triclinic Al₂TeS₅ (P1) | r2SCAN+rVV10 | density: 2.79 g/cm³ | energy above competing phases: 84 meV/atom | cohesive energy: 3.88 eV/atom
breathing pyrochlore LiInCr₄S₈ | DFT (r2SCAN) | density: 3.68 g/cm³ | energy above competing phases: -31 meV/atom | cohesive energy: 4.07 eV/atom
Sr3Ga3TaSi2O14 (P321) | DFT (r2SCAN) | density: 5.10 g/cm³ | energy above competing phases: -20 meV/atom | cohesive energy: 5.98 eV/atom [observed: density = 5.12 g/cm³ (langasite type, single crystal, 298 K)]
monoclinic In₂₄WSi₂₃O₇₂ (C2) | DFT (r2SCAN) | density: 4.86 g/cm³ | energy above competing phases: 94 meV/atom | cohesive energy: 5.47 eV/atom
rhombohedral CoSn(BO₃)₂ (R3̄) | r2SCAN+U | density: 5.08 g/cm³ | energy above competing phases: -5 meV/atom
monoclinic Cu₁₆Hg₇CdGe₈S₃₂ (Cm) | r2SCANh | density: 5.41 g/cm³ | energy above competing phases: 1 meV/atom
Y2IrAl8 (P4/mmm) | DFT (r2SCAN) | density: 4.79 g/cm³ | energy above competing phases: 25 meV/atom | cohesive energy: 4.61 eV/atom | states at Fermi level: 0.26 per eV per atom
tetragonal Ti₂Ta₂In (I4/mmm) | DFT (r2SCAN) | density: 10.44 g/cm³ | energy above competing phases: -2 meV/atom | cohesive energy: 5.69 eV/atom | states at Fermi level: 0.91 per eV per atom
Sb(BF4)F4 (Cmcm) | DFT (r2SCAN) | density: 3.38 g/cm³ | energy above competing phases: 36 meV/atom | cohesive energy: 4.18 eV/atom
Sr3LaZnRuO8 (Amm2) | r2SCAN+rVV10 | density: 6.02 g/cm³ | energy above competing phases: -15 meV/atom | cohesive energy: 5.56 eV/atom
Ag16HfSn7Te16Se8 (Pm) | r2SCAN+rVV10 | density: 6.06 g/cm³ | energy above competing phases: 89 meV/atom | cohesive energy: 3.18 eV/atom
hexagonal NaBr (sodium bromide) (P6₃/mmc) | DFT (r2SCAN) | density: 2.66 g/cm³ | energy above competing phases: 56 meV/atom | cohesive energy: 2.95 eV/atom [observed: NaBr (Fm-3m): cohesive energy = 139.5 kcal/mol, or 3.025 eV per atom (298 K); NaBr (cubic, Fm-3m): density = 3.2 g/cm³ (298 K)]
orthorhombic Li₂SiO₃ (lithium metasilicate) (Cmc2₁) | DFT (r2SCAN) | density: 2.55 g/cm³ | energy above competing phases: -42 meV/atom | cohesive energy: 5.46 eV/atom [observed: density = 2.52 g/cm³ (298 K)]
orthorhombic Sr₂Ga₃Ge (Fmmm) | DFT (r2SCAN) | density: 5.02 g/cm³ | energy above competing phases: -15 meV/atom | cohesive energy: 3.31 eV/atom | states at Fermi level: 0.22 per eV per atom
cubic MoGe₆₃ (P4̄3m) | DFT (r2SCAN) | density: 5.29 g/cm³ | energy above competing phases: 46 meV/atom | cohesive energy: 3.87 eV/atom | states at Fermi level: 0.00 per eV per atom
cubic V₆AuSi (Pm3̄) | r2SCAN+rVV10 | density: 8.19 g/cm³ | energy above competing phases: 29 meV/atom | cohesive energy: 5.07 eV/atom | states at Fermi level: 0.85 per eV per atom
trigonal Li₅Cu₂Ge₂ (P3̄m1) | DFT (r2SCAN) | density: 4.11 g/cm³ | energy above competing phases: -5 meV/atom | cohesive energy: 2.92 eV/atom | states at Fermi level: 0.13 per eV per atom
tetragonal Zn₄O₃S (I4̄2m) | DFT (r2SCAN) | density: 5.27 g/cm³ | energy above competing phases: 67 meV/atom | cohesive energy: 3.55 eV/atom
L21 Ni₂VGa | DFT (r2SCAN) | density: 8.36 g/cm³ | energy above competing phases: 15 meV/atom | cohesive energy: 4.51 eV/atom | states at Fermi level: 0.71 per eV per atom
orthorhombic La₃Pt₂Zn₃ (Cmcm) | DFT (r2SCAN) | density: 8.74 g/cm³ | energy above competing phases: 29 meV/atom | cohesive energy: 4.25 eV/atom | states at Fermi level: 0.66 per eV per atom
hexagonal La₃CSb (P6₃/mmc) | DFT (r2SCAN) | density: 6.63 g/cm³ | energy above competing phases: -3 meV/atom | cohesive energy: 5.16 eV/atom | states at Fermi level: 0.72 per eV per atom
tetragonal Sr₂MgWO₆ (strontium magnesium tungstate) (I4/m) | DFT (r2SCAN) | density: 6.44 g/cm³ | energy above competing phases: -48 meV/atom | cohesive energy: 6.05 eV/atom
A7 antimony | r2SCAN+rVV10 | density: 6.59 g/cm³ | energy above competing phases: 0 meV/atom | cohesive energy: 2.80 eV/atom | states at Fermi level: 0.07 per eV per atom [observed: density = 6.68 g/cm³ (alpha (grey), rhombohedral, 298 K), cohesive energy = 264 kJ/mol (0 K)]
monoclinic NbO₂ (niobium dioxide) (P2₁/c) | DFT (r2SCAN) | density: 5.90 g/cm³ | cohesive energy: 6.83 eV/atom [observed: NbO2 (tetragonal, I41/a): density = 5.9 g/cm³ (theoretical density), cohesive energy = 6.9272 eV per atom (0 K)]
triclinic Hg₁₂Be₃OSe₁₅ (P1), spin polarisation off | r2SCAN+rVV10 | density: 7.65 g/cm³ | cohesive energy: 2.44 eV/atom
trigonal Li₃CeBi₂ (P3̄m1) | r2SCAN+rVV10 | density: 6.72 g/cm³ | energy above competing phases: -36 meV/atom | cohesive energy: 3.21 eV/atom
orthorhombic CuPdO₂ (Pmmm) | DFT (r2SCAN) | density: 7.19 g/cm³ | energy above competing phases: 47 meV/atom | cohesive energy: 4.08 eV/atom | states at Fermi level: 0.28 per eV per atom
tetragonal Rb₃Mg₂Br₇ (I4/mmm) | r2SCAN+rVV10 | density: 3.76 g/cm³ | energy above competing phases: 11 meV/atom | cohesive energy: 3.24 eV/atom
AgHg2InSe4 (I-42m) | r2SCAN+rVV10 | density: 6.89 g/cm³ | energy above competing phases: 13 meV/atom | cohesive energy: 2.63 eV/atom | states at Fermi level: 0.00 per eV per atom
NdCuAl (P-62m) | DFT (r2SCAN) | density: 6.36 g/cm³ | energy above competing phases: -12 meV/atom | states at Fermi level: 0.63 per eV per atom
tetragonal Al₄SnBi₂Te (I4̄2m) | r2SCAN+rVV10 | density: 5.18 g/cm³ | energy above competing phases: 55 meV/atom | cohesive energy: 3.31 eV/atom
rock salt zirconium carbide, spin polarisation off | DFT (r2SCAN) | density: 6.56 g/cm³ | cohesive energy: 7.65 eV/atom | states at Fermi level: 0.129 per eV per atom [observed: ZrC (NaCl-type, Fm-3m): cohesive energy = 7.86 eV per atom; ZrC (face-centred cubic, Fm-3m): density = 6.66 g/cm³ (theoretical (full) density)]